Within r2SCAN+rVV10, octafluorocyclobutane adsorbed on W(110), with half a layer of O in threefold hollows (2×1) (coverage 0.88 per nm², intact) is found to have a closest nonbonded contact between adsorbate F and surface W of 3.41 angstrom.